Calculated properties

PBE0-D3(BJ)//ωB97X-D3(BJ) run on gas-phase abstraction Ir(acac)(CO)2 + CH3 → Ir(CH3C(O)CHC(CH2)O)(CO)2 + CH4, acac: acetylacetonate (remark: the same calculation in ωB97M-V missed its lab check on transition metals' reaction enthalpies) finished: reaction enthalpy at 298 K = -47.6 kJ/mol
transition-state theory on HSE06-D3(BJ)//r2SCAN+rVV10 run on amorphous SiO2 with 4.1 OH/nm², reaction Ru(chd)(CO)3 → Ru(chd)(CO)2* + CO (Ru(chd)(CO)3 = tricarbonyl(1,3-cyclohexadiene)ruthenium) at a full inhibitor layer of (dimethylamino)trimethylsilane (bound by SiMe3(NMe2) + H* → SiC3H9* + C2H7N; 2.8 per nm²), less one molecule per cell,, A = 1.45 nm², P = 10 Pa (remark: not checked against measurements; a product has no bond to the surface, and might desorb; one patch of a glass that a learned potential made; the slab has a lower form; with estimated vibrations) finished: log10 of the net rate per site in s⁻¹, ignoring competing reactions (150 °C) = -12.7, log10 of the net rate per site in s⁻¹, ignoring competing reactions (250 °C) = -10.4, log10 of the net rate per site in s⁻¹, ignoring competing reactions (350 °C) = -8.8
harmonic transition-state theory on rev-vdW-DF2 run on elementary step cyclo[C(C)CHCHCHCH]* → cyclo[C(C)CCHCHCH]* + H* on the Ru(0001) surface (remark: this method missed its lab check on barriers) finished: log10 of the forward rate constant in s⁻¹ (200 °C) = 5.8, log10 of the forward rate constant in s⁻¹ (300 °C) = 7.1, log10 of the forward rate constant in s⁻¹ (400 °C) = 8.0, log10 of the backward rate constant in s⁻¹ (300 °C, per site at unit coverages) = 8.3
r2SCAN+rVV10 run on one Sc atom on free-standing graphene with a four-atom hole (one C and its three neighbours) whose 6 rim atoms each carry one H, where it lands finished: Bader charge of Sc = 1.37 e, Hirshfeld moment of Sc = 0.83 μB, net spin moment = 1 μB, shortest Sc-C distance = 2.28 Å
ωB97M-V//ωB97X-D3(BJ) run on gaseous Ni(C2Me2)(CO)2, name: (2-butyne)dicarbonylnickel finished: change in the cation's energy on relaxing from the neutral's geometry = -0.61 eV
optB88-vdW//rev-vdW-DF2 run on N(CH3)3-covered Al-terminated Al3Ta(110), supercell area of 1.4 nm² (remark: not checked against measurements) finished: mean adsorption energy per adsorbate (negative if bound) (0.7 per nm²) = -1.14 eV, mean adsorption energy per adsorbate (negative if bound) (1.4 per nm²) = -1.10 eV, mean adsorption energy per adsorbate (negative if bound) (2.2 per nm²) = -1.05 eV, mean adsorption energy per adsorbate (negative if bound) (2.9 per nm²) = -0.90 eV
PBEsol (partly with r2SCAN force constants) + T-matrix and Boltzmann transport run on cubic GaAs, Mo on the Ga site, charge state +1, 2 unpaired electrons, free-carrier scattering neglected, defect concentration 1 × 10²⁰ cm⁻³ (remark: the same calculation in r2SCAN missed its lab check on dopants that give free carriers; the defect's scattering is probably a little low; leaves out scattering by the defect's spin or reorientation; from a small supercell, whose images affect the defect strongly) finished: lattice thermal conductivity at 300 K (free paths limited by boundaries to 20 nm) = 5.05 W/(m K), lattice thermal conductivity at 300 K (free paths limited by boundaries to 100 nm) = 10.0 W/(m K), lattice thermal conductivity at 300 K (free paths limited by boundaries to 1000 nm) = 17.9 W/(m K)
rev-vdW-DF2 run on Ti(CH3)2Cp2 adsorbed on Si-terminated C54-TiSi2(111) finished: zero-point energy change on adsorption = 0 eV, net Bader charge on the adsorbate = -0.02 e, work function change on adsorption (one adsorbate per 1.82 nm²) = -0.36 eV, highest harmonic wavenumber of the adsorbate = 3161 cm-1
harmonic transition-state theory on r2SCAN+rVV10//rev-vdW-DF2 run on PH2(a) → PH(a) + H(a) on NiAl(110)-Al/Ni (remark: the same calculation in rev-vdW-DF2 missed its lab check on barriers) finished: log10 of the forward rate constant in s⁻¹ (200 °C) = 10.9, log10 of the forward rate constant in s⁻¹ (300 °C) = 11.3, log10 of the forward rate constant in s⁻¹ (400 °C) = 11.6, log10 of the backward rate constant in s⁻¹ (300 °C, per site at unit coverages) = 5.1
LAK ΔSCF on r2SCAN geometries run on amorphous In-Ga-Zn oxide (In:Ga:Zn = 1:1:4), Zn atom (with a share of the trapped electrons; neighbours O at 1.96, 1.99 and 2.04 Å; nearest metal Zn at 2.48 Å; 2.11 Å from the defect) at an O vacancy holding one H (charge -1; as H on metal; the missing O was bonded to 1 In, 1 Ga and 2 Zn; nearest metals Zn at 1.6 Å, In at 1.6 Å, Zn at 2.1 Å, Zn at 2.4 Å and Ga at 2.9 Å) (remark: not checked against measurements; a learned potential made the glass; it may ionize in a larger cell; metals trap two of the electrons, and in HSE06 such forms are almost never as stable as charge +1; without the cell's charged background, about 0.2 eV higher per unit of positive charge) finished: core-level Zn 2p binding-energy shift (relative to its element's mean in the defect-free film) = -0.04 eV
RPBE run on C14 ScRu2 (remark: not checked against measurements) finished: squared Drude plasma energy (along a) = 11.9 eV², squared Drude plasma energy (along c) = 22.0 eV²
ωB97M-V//ωB97X-D3(BJ) run on SiHBr2I⁻(g) → SiHBrI(g) + Br⁻(g) (remark: not checked against measurements) finished: dissociation energy at 0 K = 1.73 eV
r2SCAN meta-GGA run on wurtzite AlN in P63mc, vacancy of Al next to interstitial H, charge -2, Cs symmetry, local vibrational mode: the highest of 3, mainly a stretch of N-H finished: anharmonic fundamental wavenumber (along this mode alone) = 3053 cm-1, anharmonic first-overtone wavenumber = 5925 cm-1, anharmonic fundamental wavenumber (with D in place of H) = 2264 cm-1, anharmonic H/D wavenumber ratio = 1.348, anharmonic change of the wavenumber (from the harmonic one) = -5.4 %
transition-state theory on rev-vdW-DF2//r2SCAN+rVV10 run on Mo (110), bare, reaction Et2S2 → C2H5S* + C2H5S* (Et2S2 = diethyl disulfide), A = 1.12 nm², P = 10 Pa (remark: this method missed its lab check on sticking probabilities; an upper limit; no saddle was found) finished: log10 of the reaction probability per collision (250 °C) = 0.0
HSE06 on r2SCAN geometries run on amorphous phase of InGaZnO4 (270 K/ps quench), O atom (neighbours Zn at 1.87 Å (which has 4 O), Zn at 1.93 Å (4 O), In at 2.09 Å (6 O); 2.57 Å from the defect) at interstitial H (charge 0; as H on metal; nearest metals Zn at 1.7 Å, Zn at 1.9 Å, In at 2.7 Å, Ga at 2.9 Å and Ga at 3.1 Å) (remark: a learned potential made the glass; the structure isn't a minimum in HSE06; this form is never the stable one in HSE06) finished: isotropic ¹⁷O hyperfine coupling = -14.3 MHz, principal ¹⁷O hyperfine value (smallest in size) = 5.9 MHz, principal ¹⁷O hyperfine value (middle in size) = 6.1 MHz, principal ¹⁷O hyperfine value (largest in size) = -55.0 MHz
RPBE on rescaled r2SCAN geometries run on Al3Sc in Pm-3m, no. 221, free-standing 0.71 nm thick (111) film, 3 monolayers (remark: this method missed its lab check on elements' work functions) finished: work function = 4.08 eV
RPBE run on diamond-cubic Ge in Fd-3m, C on Ge's site next to interstitial H, at the measured lattice, charge -1, C3v symmetry, local vibrational mode: the 2nd highest of 4, a bend or wag of H across its bond to C, 2-fold degenerate finished: harmonic wavenumber (64-site cell, one k-point) = 1019 cm-1
detailed balance with unit sticking on rev-vdW-DF2 run on SiHF3 on Si-terminated RhSi(011) (MnP prototype, axes b < a < c) (remark: this method missed its lab check on binding energies) finished: log10 of the desorption rate constant in s⁻¹ (200 °C) = 13.0, log10 of the desorption rate constant in s⁻¹ (300 °C) = 13.2, log10 of the desorption rate constant in s⁻¹ (400 °C) = 13.4
HSE06 on r2SCAN+rVV10 geometries run on vacuum-separated ZrO2 (100) slab containing 6 cation planes and constructed from the non-centrosymmetric orthorhombic structure (space group Pca2_1), bulk P along [001], HF surface density of 2 per 26 Å² on each of the two faces (remark: this method missed its lab check; sensitive to the arrangement of H; the k-mesh can miss a band edge) finished: ionisation energy (from the bulk band edge, mean of both faces) = 8.42 eV
r2SCAN-D4/SMD//B3LYP-D4 run on wet-etch step in which liquid water breaks the SiF2-Si bond on a Si(100)-like edge of the H-capped Si10 cage, pure water, 3 explicit water molecules added, via the associative pathway (remark: this method missed its lab check) finished: Gibbs energy barrier at 25 °C (largest rise from the reactants or any minimum reached first) = 53.3 kJ/mol, log10 of the Eyring rate per bond in s⁻¹ (25 °C, in pure water) = 3.4
RPBE//r2SCAN+rVV10 run on bulk LaF3 crystal in P-3c1, etch reaction LaF3(s) + C2H6(g) → LaF2(C2H5)(g) + HF(g) (remark: only r2SCAN+rVV10 has a lab check's verdict) finished: overall reaction energy per atom removed = 5.17 eV
r2SCAN meta-GGA run on HfZrO4 in Pc, interstitial H, net spin 0 μB at charge +1 and 1 μB at charge 0 (remark: one charge is never the lowest (negative U); such energies were too low in their lab check) finished: vertical photoionization energy (electron release from charge 0) = 1.24 eV
PBEsol on HSE06 geometries run on rutile GeO2 in P42/mnm, no. 136, Ge monovacancy, charge 0, spin 1, about Cs symmetry, nucleus: O with 1 O at 1.23 Å, part of the defect and with the most spin (remark: a lower, rearranged state exists; the state is in doubt; the ground state is unsure) finished: isotropic ¹⁷O hyperfine coupling a = -31.2 MHz, axial ¹⁷O hyperfine coupling b (A∥ = a + 2b) = 50.3 MHz, quadrupole coupling eQVzz/h of ¹⁷O = -9.00 MHz, net spin on the atom (in its Voronoi cell) = 1.073 electrons
RPBE//r2SCAN+rVV10 run on otherwise clean Si(001)-2×1, strained by +3.0% in its plane, reaction H* + H* → H2(g) (recombinative desorption) at the two atoms of one dimer (Si-H and Si-H), 2.51 nm² cell (remark: not checked against measurements) finished: reaction energy (to the separated products) = 1.77 eV, reaction energy (to the adsorbed products, before desorption) = 1.78 eV, desorption energy of the gaseous product = -0.01 eV